Calculated properties

We ran r²SCAN on B2 NiAl (Pm-3m) and found that its electronic density of states near the Fermi level (within about 0.4 eV) is 0.429 states/eV per atom.
When GePbSi2Sn4 (I-4) is calculated with LDA, the electronic density of states near the Fermi level (within about 0.4 eV) is 0.053 states/eV per atom, the isotropic shear modulus μ (Hill approximation) is 35.51 GPa, the Young's modulus (Voigt–Reuss–Hill average) is 87.73 GPa, the frequency of the highest optical mode at Γ in the computed cell is 348.0 cm^-1, the energy relative to the composition-weighted average of Sn2GeSi and Sn2PbSi in their I-42d forms is 10.60 meV/atom and the ν_VRH is 0.235.
When HfNb7Ta (Cm) is calculated with WC, the electronic density of states near the Fermi level (within about 0.4 eV) is 1.414 states/eV per atom.
We ran HISS on AgAuTi6 (Pm-3) and found that its electronic density of states near the Fermi level (within about 0.4 eV) is 0.655 states/eV per atom, its isotropic shear modulus μ (Hill approximation) is 60.99 GPa, its Young's modulus (Voigt–Reuss–Hill average) is 160.9 GPa, its frequency of the highest optical mode at Γ in the computed cell is 317.6 cm^-1, its energy relative to the composition-weighted average of Ti3Au and Ti3Ag in their Pm-3n forms is 1.547 meV/atom and its ν_VRH is 0.319.
When Y10PN (P2/m) (+3% biaxial strain in the (001) plane) is calculated with r²SCAN, the electronic density of states near the Fermi level (within about 0.4 eV) is 1.282 states/eV per atom, the strain energy is 18.98 meV/atom and the mean in-plane stress σ_∥ (positive = tensile) is 3.148 GPa.
We ran GGA-PBEsol on As4La2Ni3Pd (C222) and found that its electronic density of states near the Fermi level (within about 0.4 eV) is 0.481 states/eV per atom and its frequency of the highest optical mode at Γ in the computed cell is 246.8 cm^-1.
We ran r²SCAN on Sn4S2Se5Te (P3m1) and found that its electronic density of states near the Fermi level (within about 0.4 eV) is 0.147 states/eV per atom.
When AlO3Sr (Pm-3m) is calculated with LDA, the electronic density of states near the Fermi level (within about 0.4 eV) is 0.709 states/eV per atom.
When Al3MnOs2 (Cmmm) is calculated with r²SCAN, the electronic density of states near the Fermi level (within about 0.4 eV) is 0.276 states/eV per atom, the frequency of the highest optical mode at Γ in the computed cell is 387.7 cm^-1 and the largest on-site spin moment is 3.464 Bohr magnetons.
We ran WC on InSc (P4/mmm) and found that its electronic density of states near the Fermi level (within about 0.4 eV) is 0.888 states/eV per atom.
We ran r2SCAN+SOC on Au2Cu9Ga (P-3m1) and found that its electronic density of states near the Fermi level (within about 0.4 eV) is 0.302 states/eV per atom.
We ran GAM on AsBiLa3Sb (C2/c) (at 1 GPa) and found that its electronic density of states near the Fermi level (within about 0.4 eV) is 0.350 states/eV per atom.
We ran LDA on Ca3InPd4 (Im-3m) and found that its electronic density of states near the Fermi level (within about 0.4 eV) is 0.394 states/eV per atom, its frequency of the highest optical mode at Γ in the computed cell is 250.2 cm^-1 and its energy relative to the composition-weighted average of CaPd and InPd in their Pm-3m forms is -56.00 meV/atom.
When HfPtSe8SnTi (P2/m) is calculated with rVV10, the electronic density of states near the Fermi level (within about 0.4 eV) is 0.339 states/eV per atom, the isotropic shear modulus μ (Hill approximation) is 16.64 GPa, the Young's modulus (Voigt–Reuss–Hill average) is 43.57 GPa, the frequency of the highest optical mode at Γ in the computed cell is 259.2 cm^-1 and the ν_VRH is 0.309.
We ran GGA-PBEsol on Au6CuLiSc4 (I4mm) and found that its electronic density of states near the Fermi level (within about 0.4 eV) is 0.360 states/eV per atom, its isotropic shear modulus μ (Hill approximation) is 46.30 GPa, its Young's modulus (Voigt–Reuss–Hill average) is 122.7 GPa, its C11 is 219.0 GPa, its C12 is 34.55 GPa and its C13 is 83.52 GPa.
When TiSSe (Pmn21) is calculated with rev-vdW-DF2, the electronic density of states near the Fermi level (within about 0.4 eV) is 0.329 states/eV per atom.
When CaNiOS (Cmc21) is calculated with r2SCAN+rVV10, the electronic density of states near the Fermi level (within about 0.4 eV) is 0.786 states/eV per atom.
We ran PBEsol+D3(BJ) on Ga3AlN2SbP (Cm) and found that its electronic density of states near the Fermi level (within about 0.4 eV) is 0.219 states/eV per atom.
We ran GGA-PBEsol on As3Cu4Mg4P (I4mm) and found that its electronic density of states near the Fermi level (within about 0.4 eV) is 0.079 states/eV per atom.
When In3LaPt (Fmm2) is calculated with GGA-PBEsol, the electronic density of states near the Fermi level (within about 0.4 eV) is 0.485 states/eV per atom.
We ran MS-PBEl on Nb2Ni (I4/mcm) and found that its electronic density of states near the Fermi level (within about 0.4 eV) is 1.022 states/eV per atom.
When CCr2LaSi2 (P4/mmm) is calculated with rev-vdW-DF2, the electronic density of states near the Fermi level (within about 0.4 eV) is 0.754 states/eV per atom.
When AlGa2Y6Zn3 (Immm) (+3.6% uniaxial strain along [001], other dimensions held) is calculated with HISS, the electronic density of states near the Fermi level (within about 0.4 eV) is 0.465 states/eV per atom, the strain energy is 12.52 meV/atom and the stress along the uniaxial loading direction (positive for tension) is 4.632 GPa.
When C6MoSi2W3 (P3m1) is calculated with HSE06, the electronic density of states near the Fermi level (within about 0.4 eV) is 0.363 states/eV per atom.
We ran GAM on Pt2Rh2TiV3 (Fmmm) and found that its electronic density of states near the Fermi level (within about 0.4 eV) is 1.093 states/eV per atom and its energy relative to the composition-weighted average of V2RhPt and Ti2RhPt in their P4/mmm forms is 15.41 meV/atom.
When Cu5F8In (I-4) is calculated with GGA-PBEsol (remark: doubtful), the electronic density of states near the Fermi level (within about 0.4 eV) is 0.288 states/eV per atom.
When Ti3Al (trititanium aluminide) (Fmmm) is calculated with r²SCAN, the electronic density of states near the Fermi level (within about 0.4 eV) is 0.998 states/eV per atom.
We ran HISS on CrB2 (chromium diboride) (P63/mmc) and found that its electronic density of states near the Fermi level (within about 0.4 eV) is 0.176 states/eV per atom.
We ran GGA-PBEsol on CN2Ti6Zr3 (C2/m) (+1.6% biaxial strain in the (001) plane) and found that its electronic density of states near the Fermi level (within about 0.4 eV) is 0.731 states/eV per atom, its strain energy is 6.411 meV/atom and its mean in-plane stress σ_∥ (positive = tensile) is 4.216 GPa.
We ran GGA-PBEsol on CrV5 (Cmmm) (remark: doubtful: it relaxed to a cell whose proportions differ from the given one's by over 8%) and found that its electronic density of states near the Fermi level (within about 0.4 eV) is 1.401 states/eV per atom.
When Sc3Co6AlIn2 (C2/m) is calculated with r²SCAN, the electronic density of states near the Fermi level (within about 0.4 eV) is 0.418 states/eV per atom.
We ran HSE06 on HfV10Zr (C2/m) (-1.6% biaxial strain in the (001) plane) and found that its electronic density of states near the Fermi level (within about 0.4 eV) is 1.103 states/eV per atom, its strain energy is 4.692 meV/atom and its mean in-plane stress σ_∥ (positive = tensile) is -2.680 GPa.